- TaNbPd2 (space group Pmmm): r2SCAN meta-GGA atomic volume 16.1 Å³/atom
- FeRhPdPt (space group I-4m2, #119): r2SCAN meta-GGA atomic volume 14.3 Å³/atom
- TlIO<sub>2</sub>F<sub>2</sub> (space group Pca2<sub>1</sub>, #29): r2SCAN meta-GGA atomic volume 18.8 Å³/atom
- Tl<sub>3</sub>POS<sub>3</sub> (space group P6<sub>3</sub>, #173): r²SCAN+rVV10 atomic volume 26.4 Å³/atom